DFT results

r2SCAN ΔSCF on r2SCAN+rVV10 geometries gives a Ti atom (in C6H18N3O3Ti; bonded to 3 N, and to O of the surface) of the adsorbed product of the step O-Ti(NMe2)3* + O3 → O-Ti(NMe2)2(NMeCH2-OOOH)* (earlier: Ti(NMe2)4 binds at O-H and loses NMe2 as HNMe2) on hydroxylated anatase TiO2(001), with 4.7 terminal OH per nm² (coverage 0.78 per nm²) (remark: its lab check passed, but had no case like this; the real surface's full reconstruction is left out; the product may have lower forms; less sure for a transition metal in a compound) a titanium 2p3/2 core-electron binding energy shift (ΔCEBE) from the same level in the substrate of -2.07 eV, a ΔBE_initial(Ti 2p3/2) vs. substrate peak of -2.30 eV and a screening component of the substrate-referenced titanium 2p3/2 binding-energy shift of 0.23 eV.
RPBE ΔSCF on r2SCAN+rVV10 geometries predicts that a surface Ti atom (bonded to 5 N, and to Cl of the adsorbate; level with the adsorbate-free surface's top heavy atom; one of 3 alike) beside intact adsorbed GaCl3 on pristine TiN(100) (coverage 0.86 per nm²) (remark: its lab check passed, but had no case like this; partly dissociated, with a bond stretched by over 18%; at best metastable, as a reacted form is lower) has a titanium 2p3/2 core-electron binding energy shift (ΔCEBE) from the same level in the substrate of 0.24 eV.